With rev-vdW-DF2, we obtain for a 3-atom Mo cluster adsorbed on H-passivated Si(100)-2×1, one H bonded to every dimer atom (lowest-energy configuration found, surface reaction allowed) (remark: the same calculation in r2SCAN+rVV10 missed its lab check; an atom lies within the surface; includes the cost of raising sunken adatoms to the surface; it reacts with the surface, and a lower structure may well be missing) a cluster binding energy per atom vs. separated adatoms on the surface (positive = bound) of 0.51 eV.
Calculations on a Zn atom (with a share of the trapped electrons; neighbours O at 2.00, 2.04 and 2.09 Å; nearest metal Zn at 2.60 Å; 4.53 Å from the defect) at interstitial H (charge -1; as a hydroxyl; nearest metals Zn at 2.5 Å, Zn at 2.5 Å, Zn at 2.5 Å, Zn at 2.6 Å and Zn at 3.1 Å) in amorphous In-Zn-O with In:Zn = 1:5 with r2SCAN meta-GGA (remark: not checked against measurements; a learned potential made the glass; it may ionize in a larger cell; metals trap two of the electrons, and in HSE06 such forms are almost never as stable as charge +1; without the cell's charged background, about 0.2 eV higher per unit of positive charge; with the core hole its sign may differ) yield an initial-state Zn 1s core-level shift (CLS) from the mean Zn binding energy in the defect-free film of 0.71 eV and a ΔEB(Zn 1s, initial state) with respect to the same site in the defect-free cell of 0.66 eV.
Calculations on the point defect Ru_Al in 2H-AlN (charge state -2, 3 unpaired electrons) with PBEsol (partly with r2SCAN force constants) + T-matrix (remark: not checked against measurements; the defect's scattering is probably a little low; a charged defect's resonance can depend on the cell's size; leaves out scattering by the defect's spin or reorientation) yield a lowest-lying phonon scattering resonance frequency, phase-shift derived, sharp or broad of 2.7 THz.
Calculations on a substrate-free TiO2 film (tetragonal rutile, P42/mnm) with (110) orientation and 6 layers of cations (2×1 cell, bare, doped with 1 N for O and 1 F for O per 38 Å² cell, dopants in the middle layers) with PBEsol on r2SCAN+rVV10 geometries (remark: not checked against measurements) yield an E_sol, N from HF and NH3, H2O given off of 1.458 eV per N and an abs. change in face-to-face E_vac offset (doped vs. undoped) of 0.12 eV.
Calculations on Pb on Zr's site in ZrSiO4 (space group I41/amd) with HSE06 hybrid DFT (remark: spin-orbit coupling matters here, and is left out; a charge may not be stable; the host's gap may be too narrow) yield a (−1/0) charge transition level above the VBM of 3.49 eV, a (−1/0) charge transition level below the CBM of 2.97 eV, a (−2/−1) charge transition level above the VBM of 3.49 eV and a (−2/−1) charge transition level below the CBM of 2.96 eV.
Calculations on atomic Cu adsorbed on Al-terminated θ-CuAl2(001) precovered with 6.8 I per nm² (1.46 nm² cell) with rev-vdW-DF2 (remark: the surface itself rearranges; an adsorbed atom has sunk below the surface; an adsorbed state may be short-lived) yield a q_ads (Bader) of -1.47 e, an adsorbate-induced work function change of -0.07 eV and an upper end of the adsorbate's harmonic vibrational spectrum of 193 cm⁻¹.
Calculations on the band of the Si-N stretch of NH2 bonded to Si (mixed with the motion of the slab's own bonds; the lower in wavenumber of 2 such; one mode per cell) at the reacting site after the step Ru(chd)(CO)3 → Ru(chd)(CO)2* + CO (chd = 1,3-cyclohexadiene) on β-Si3N4(0001) covered with NH2 (6.0 nm⁻²) and NH (6.0 nm⁻²) (computational cell 1.5 nm² in area) with r2SCAN+rVV10 (remark: not checked against measurements; the product may have lower forms) yield an IR band intensity per simulation cell (electric field along the surface normal) of 18 km/mol.
Calculations on interstitially incorporated Be in amorphous Ta4N5 (initially placed in the largest voids and relaxed, averaged over sites) with RPBE on r2SCAN geometries (remark: not checked against measurements; a learned potential made the glass; an estimate, as the glass settled further at some sites) yield a heat of solution relative to bulk Be of -0.24 eV.
With DFT (PBEsol), we obtain for tetragonal Hf0.5Zr0.5O2:La,Mo (P42/nmc, 12.5% La and 6.25% Mo relative to all cations) (unstressed, disorder represented by a single Hf13Zr13La4Mo2O64 quasirandom cell) (remark: the same calculation in r2SCAN+rVV10 missed its lab check; the tetragonal cell is distorted, and is tetragonal only on average) an energy relative to the polar o-phase (Pca2_1) of -23.0 meV per formula unit.
With optB88-vdW//rev-vdW-DF2, we obtain for CH3CH2OH adsorbed on the (111) face of rhodium with an existing adlayer of 1.9 acac/nm² (1.57 nm² cell, acac: acetylacetonate) (remark: the same calculation in rev-vdW-DF2 missed its lab check on clean surfaces) an adsorption energy ΔE_ads (exothermic negative) of -1.01 eV.
Calculations on the band of the O-H stretch of OH bonded to Al and In (one mode per cell) at the reacting site after the step O-H* + AlMe3 → O-AlMe2* + CH4 on amorphous InGaZnO4 surface model (OH coverage = 6.9 nm⁻²) (computational cell 1.2 nm² in area) with r2SCAN+rVV10 (remark: not checked against measurements; one small patch, and a learned potential made the glass; the product may have lower forms) yield an IR band intensity per simulation cell (electric field along the surface normal) of 19 km/mol.
With r2SCAN+rVV10, we obtain for the etch step SF4(g) → F (on 1 Ni) + SF3 (on 2 Ni and 1 O), with the surface's Ni-O parted (SF4 breaking its S-F bond) on pristine NiO(100) surface (periodic surface cell, 1.38 nm² in area) (remark: no Hubbard U; the saddle covers only a later part of the step) a ZPE correction to the transition-state energy (vs. separated reactants) of 0.01 eV.
Calculations on a surface Pd atom (bonded to H and 9 Pd; level with the adsorbate-free surface's top heavy atom; one of 3 alike) beside adsorbed atomic H on bare Pd(111) surface (areal coverage of 0.95 per square nanometer) with RPBE ΔSCF on r2SCAN+rVV10 geometries yield a Pd 3d5/2 core-level binding energy relative to EF (calibrated against one experimental peak) of 335.03 eV and a palladium 3d5/2 core-electron binding energy shift (ΔCEBE) from the same level in the substrate of -0.06 eV.
With HSE06 hybrid DFT, we obtain for the Ge_Ga–Fe_Ga complex in beta-Ga2O3 (space group C2/m) (charge 0, spin 2, on the Ga site with 4 O at a mean 1.84 Å and the Ga site with 6 O at a mean 2.00 Å, about C1 symmetry, nucleus: O with 3 Ga at 1.85 to 2.06 Å and 1 Fe at 2.09 Å, 2.09 Å from the atom with the most spin, mean of 2 alike) a ¹⁷O HFC principal value Aii (lowest in magnitude) of -7.46 MHz, an intermediate-magnitude principal value of the ¹⁷O hyperfine tensor of -7.79 MHz, a ¹⁷O HFC principal value Aii (greatest in magnitude) of -13.0 MHz and an A_iso^core(¹⁷O) of 1.00 MHz.
Calculations on an ordered monolayer of the phosphonic acid C12H27O3P (R-PO(OH)2 → RPO3H* + ½ H2, R = dodecyl) on clean niobium (110) surface (surface density 4.34 molecules per nm², 1 in each cell) with rev-vdW-DF2 (remark: this kind of calculation missed its lab check; such changes were mostly too negative) yield a work function shift relative to the uncoated surface of -2.31 eV.
With HSE06 + one-dimensional multiphonon theory, we obtain for the point defect Sb_Ga in zinc-blende GaP (space group F-43m) (total magnetization (μB): 0 for q = +2, 1 for q = +1) (remark: other routes probably dominate; such values missed their lab check badly, and real capture can be far faster) a hole capture cross section by direct multiphonon emission at 300 K for the defect in charge state +1 of 3.7e-24 cm², a hole capture cross section by direct multiphonon emission at 450 K for the defect in charge state +1 of 2.1e-22 cm², a Cp (300 K, direct multiphonon capture, defect charge q = +1 before capture) of 5.2e-17 cm³/s and an Ea of the hole-capture cross-section σp(T) around 300 K (initial charge state q = +1) of 0.26 eV.
Calculations on F trapped at a vacancy of C in Ti2CN (space group I41/amd) (F coordinated to 6 Ti, one N atom shifted from its own site onto the C sublattice, vacancy formation energy included, F referenced to F2 gas and removed C to elemental C) with r2SCAN meta-GGA (remark: not checked against measurements) yield a heat of solution without zero-point correction of -2.76 eV and a dissolution energy including zero-point vibrational energy of -2.74 eV.
Calculations on Cd on Hf's site in monoclinic HfO2 (space group P21/c) (charge -1, spin 1/2, about C1 symmetry, nucleus: Hf with 7 O at 1.98 to 2.31 Å, 4.69 Å from the atom with the most spin) with r2SCAN on HSE06 geometries (remark: this charge is never the stable one; the isotropic part lacks core polarization) yield an isotropic hyperfine coupling constant of ¹⁷⁷Hf of 9.95 MHz and an axial part (A∥ − A_iso)/2 of the ¹⁷⁷Hf hyperfine tensor of 1.40 MHz.
With harmonic transition-state theory on optB88-vdW//rev-vdW-DF2, we obtain for the reaction Ru(cyclo[CCHCHCHCH])(Cp)* → Ru(Cp)* + cyclo[CCHCHCHCH]* on Ru(0001) (remark: the same calculation in rev-vdW-DF2 missed its lab check on barriers; an adsorbate's ring lies on the surface, and has nearly left its metal) a log10(kf/s⁻¹) at 200 °C of 5.1, a log10(kf/s⁻¹) at 300 °C of 6.5 and a log10(kf/s⁻¹) at 400 °C of 7.5.
With r2SCAN+rVV10, we obtain for the band of the antisymmetric C-H stretch of CH3 bonded to O (4 modes per cell) at the reacting site after the step O-Hf(OMe)3* + H2O → O-Hf(OH)(OMe)2* + MeOH (earlier: Hf(OMe)4 monomer binds at O-H and loses OMe as MeOH) on Q³ α-cristobalite SiO2(101) surface (4.9 SiOH nm⁻²) (computational cell 1.6 nm² in area) (remark: such values missed their lab check in r2SCAN+rVV10; the product may have lower forms) a harmonic frequency ω of the band's lowest-frequency mode of 3054 cm⁻¹ and a harmonic frequency ω of the band's highest-frequency mode of 3064 cm⁻¹.
With r2SCAN meta-GGA, we obtain for Au at the coincidence interface of Cu(111) with Ta-terminated WC-type TaN(0001) (substituting on the most compressed Cu site, one solute atom per 0.66 nm², matched at 4:3 surface cells, rotated by 30°, TaN strained by -0.6% and -0.6%) (remark: not checked against measurements; an idealized interface, with no sites tried inside the TaN) an E_seg relative to a substitutional site in bulk Cu (negative if bound) of -0.01 eV.
Calculations on a C atom (bonded to 2 O and C, and to O of the surface) of intact adsorbed acetic acid on pristine bixbyite-type In2O3(111) (areal coverage of 0.56 per square nanometer) with r2SCAN on r2SCAN+rVV10 geometries (remark: at best metastable, as a reacted form is lower) yield a Bader effective charge of carbon in the ground state of 1.56 e, a C Bader charge (core-hole state, incl. hole charge) of 0.40 e and a ΔN_Bader of the adsorbate (core-hole state minus ground state, overestimates charge transfer) of 0.62.
With r2SCAN meta-GGA, we obtain for Cd-substituted 3C-SiC (F-43m) at a doping level of 1.5×10²¹ atoms/cm³ (3.12% of C lattice positions) (periodically doped with neutral impurities, r2SCAN cell parameters from before doping, excluding SOC) (remark: not checked against measurements; its carriers are neither clearly free nor bound) a magnetic moment per impurity atom of 2.25 Bohr magnetons, a local magnetization on Cd of 0.44 Bohr magnetons and a magnetic moment on the ligands of Cd of 0.48 Bohr magnetons.
Calculations on a Zn atom (neighbours O at 1.94, 2.00 and 2.01 Å; H at 1.66 Å; nearest metal Zn at 2.95 Å; 1.66 Å from the defect) at interstitial H (charge -1; as H on metal; nearest metals Zn at 1.7 Å, Zn at 1.8 Å, Zn at 2.9 Å, Zn at 2.9 Å and In at 3.1 Å) in amorphous In-Ga-Zn-O (In:Ga:Zn = 5:1:6) with r2SCAN meta-GGA (remark: not checked against measurements; a learned potential made the glass; usually not the lowest form at this charge; without the cell's charged background, about 0.2 eV higher per unit of positive charge; with the core hole its sign may differ) yield an initial-state Zn 1s core-level shift (CLS) from the mean Zn binding energy in the defect-free film of 0.31 eV and a ΔEB(Zn 1s, initial state) with respect to the same site in the defect-free cell of 0.22 eV.